PBEsol gives WPd4 [I4/m] a theoretical band gap of 0.00 eV.
HSE06 predicts that HfPt2Se6 [C2/m] has a theoretical band gap of 1.08 eV.
r2SCAN gives Sc3Ga2Al3P8 [Cmm2] (+1.6% biaxial strain parallel to (001), zero out-of-plane strain) an average electron effective mass of 0.36 m₀.
r²SCAN+D3(BJ) gives C2H6Hg2O6S2 [C2/c] (under 6 GPa pressure) a volume per atom of 10.3 Å³ per atom.